## GaMg2 (#190), r2SCAN-relaxed structure
PBEsol + Boltzmann transport with a constant mean free path results
remark: the same calculation in r2SCAN missed its lab check
apparent carrier conc. n_Hall at 295 K (from magnitude of avg. RH): 6.84 ×10²² cm⁻³
ratio of Hall mobility to mean free path (in nm) at 295 K: 0.529 cm²/(V s)

## iridium (Ir) (#225), freestanding 1.73-nm-thick (100)-oriented thin film, 9 monolayers
PBEsol on rescaled r2SCAN geometries results
remark: not checked against measurements
excess energy with respect to bulk at 0 K: 0.334 eV atom⁻¹
(E − E_bulk)/A at 0 K (A the nominal surface area): 3.28 J/m²

## CH2C(CH)O adsorbed on the Ru(10-15) surface
RPBE//rev-vdW-DF2 results
remark: the same calculation in rev-vdW-DF2 missed its lab check
formation energy E_f with respect to gaseous CH4, H2O and H2: 3.59 eV

## coherently strained Ru film on a MoS2 monolayer
DFT-PBEsol results
remark: the same calculation in r2SCAN+rVV10 missed its lab check on wetting
energy cost per film atom of growing monolayer 1 from strain-free bulk metal (negative when wetting is favoured): 2.46 eV
ΔEf (ML 2) per atom vs. unstrained bulk metal: 1.19 eV
ΔEf (ML 3) per atom vs. unstrained bulk metal: 0.75 eV
surface energy change Δγ at 1 ML, with the film metal referenced to its bulk: 4.61 J/m²
energy released per atom on forming the first monolayer from free gas-phase atoms (positive if exothermic): 5.31 eV

## m-hafnia, cobalt at an interstitial site, charge +3, spin 1, about Ci symmetry, nucleus: O with 3 Hf at 2.07 to 2.08 Å, 3.64 Å from the atom with the most spin, mean of 2 alike
DFT-HSE06 results
smallest-magnitude principal value of the ¹⁷O hyperfine tensor: 0.15 MHz
principal component of A(¹⁷O) with the second-largest magnitude: -0.22 MHz
¹⁷O HFC principal value Aii (greatest in magnitude): -1.97 MHz
core correction A1c to the ¹⁷O Fermi-contact hyperfine coupling: 0.21 MHz

## Ni12Zr2P7 (#174), r2SCAN-relaxed structure
LAK + Boltzmann transport with a constant mean free path results
remark: the same calculation in r2SCAN missed its lab check; the mean Hall coefficient's sign depends on the scattering that is assumed; so anisotropic that a polycrystal's value can lie far from the mean
295 K ordinary Hall coeff. (low field, B along a, − for electrons, + for holes): 3.87 ×10⁻¹⁰ m³/C
low-field ordinary Hall coeff. (295 K, B ∥ c, n-type negative): -15.0 ×10⁻¹⁰ m³/C
295 K ordinary Hall coeff. (low field, avg. over directions, − for electrons, + for holes): -2.43 ×10⁻¹⁰ m³/C

## the aqueous cleavage of the Ge-Ge bond of GeH(GeH3)F-GeH3 (a cluster model of germanium) by OH⁻, 3 further explicit waters, etchant at 1 mol/L, associative path
LC-ωPBE-D3(BJ)/SMD//B3LYP-D4 results
remark: this method missed its lab check; ωB97M-V's barriers for Ge and SiGe are far above those from measured etch rates
activation free energy at 25 °C (largest rise from the reactants or any earlier minimum): 92.3 kJ/mol
lg(k/s⁻¹) per bond from Eyring theory at 25 °C and c(etchant) = 1 mol/L: -3.4

## Nb6 cluster adsorbed on monolayer WSe2, most stable three-dimensional or standing geometry
r2SCAN+rVV10 results
shortest Nb-Nb bond length in the cluster: 2.59 angstrom
d_min to surface Se: 2.56 angstrom
net Bader charge of the cluster: 1.70 e
net spin magnetisation of the cluster by Hirshfeld partitioning: 1.5 Bohr magnetons
metal–support adhesion energy of the whole cluster, with the free cluster held in its adsorbed shape (positive if bound): 5.49 eV

## conversion of MoBr2* and H* to MoBr* and HBr* on the mixed Mo–N termination of β-Mo2N(001)
r2SCAN+rVV10//rev-vdW-DF2 results
remark: this method puts whole depositions too far uphill
reaction energy relative to isolated adsorbed species, without coadsorbate interactions: 2.50 eV

## gaseous ZnCl(hfac), name: chloro(hexafluoroacetylacetonato)zinc
binary-encounter-Bethe (BEB) theory on Hartree-Fock orbitals with an ωB97M-V threshold results
remark: not checked against measurements
Maxwellian electron-impact ionization rate coefficient at Te = 2 eV: 1.7e-16 m³/s
Maxwellian electron-impact ionization rate coefficient at Te = 3 eV: 1.7e-15 m³/s
Maxwellian electron-impact ionization rate coefficient at Te = 5 eV: 1.4e-14 m³/s
Maxwellian electron-impact ionization rate coefficient at Te = 10 eV: 9e-14 m³/s

## zinc-blende SiC (3C, F-43m) with 3.7% In substitution on the Si sublattice (1.8×10²¹ dopants/cm³), without spin-orbit coupling, periodic arrangement of neutral dopant atoms, undoped bulk r2SCAN cell dimensions
HSE06 on r2SCAN geometries results
remark: not checked against measurements
calculated forbidden energy gap of the dopant-free host: 2.224 eV

## amorphous Al2O3 slab with an areal density of 7.2 OH per nm², etch step *Al + *OH + HF(g) + H2O(g) → *Al-F + H2O(g) + H2O(g) (HF turning OH into H2O, with H2O as the proton's relay), cell area 1.11 nm²
rev-vdW-DF2//r2SCAN+rVV10 results
remark: not checked against measurements; a better way to the gas may need less; one patch of a glass that a learned potential made; the surface is metastable, as it has a lower form
energy change on desorption of both gaseous products: 0.94 eV

## hydrogenated amorphous silicon carbide (SiC:H) with 42% H (modelled as Si40C44H60), reaction Si-H + H2 → Si-H + H2 of one molecule with one Si-H bond, at one 1.5 Å bond picked for a low product, with the attacked Si bonded to 1 H and 3 C, and the leaving H to 1 Si
rev-vdW-DF2 on r2SCAN+rVV10 geometries results
remark: barely checked against measurements; the glass is a bond-switching model; other bonds change too; probably about 0.2 eV too low, to judge by coupled cluster on molecules
barrier height ΔE‡ relative to the infinitely separated molecule and glass: 2.65 eV
activation energy Ea from the lowest-energy pre-reaction state at the bond: 2.73 eV

## short-circuited Mo(110)/Pca2_1-Hf0.5Zr0.5O2(001)/Mo(110) heterostructure, 10 cation planes thick, ordered alloy, bcc Mo strained to fit the film, abrupt single-domain model, polarization counted from cubic fluorite, planes counted from the interface that the polarization points away from
r2SCAN+rVV10 results
remark: not checked against measurements
out-of-plane polar cation–anion displacement in cation layer 8: 0.29 angstrom
out-of-plane polar cation–anion displacement in cation layer 9: 0.28 angstrom

## amorphous ternary oxide containing indium and gallium in a mole ratio of 1 to 1, O atom (neighbours In at 2.08 Å (which has 5 O), In at 2.14 Å (6 O), In at 2.18 Å (6 O)), undefected host, quenched structure no. 1, broadening width 1 eV, energies corrected to reproduce the experimental peak in ZnO
r2SCAN with half a core hole results
remark: not checked against measurements; a learned potential made the glass
maximum cross-section σ_max of the 1st of 4 O K-edge absorption peaks: 0.76 Mb
O K-edge absorption cross section at the 2nd of 4 peaks: 0.80 Mb
oxygen K-edge X-ray absorption cross section at peak 3 of 4: 1.06 Mb
σ_peak (O K-edge, peak 4 of 4): 0.47 Mb

## the reaction C2* → 2 C* on N/Ti-terminated TiN(100)
harmonic transition-state theory on RPBE//rev-vdW-DF2 results
log10 kf(200 °C) in s⁻¹: -6.7
log10 kf(300 °C) in s⁻¹: -3.3
log10 kf(400 °C) in s⁻¹: -1.0
common logarithm of the rate constant of the back reaction in s⁻¹ per site, at 300 °C and unit coverages: 8.5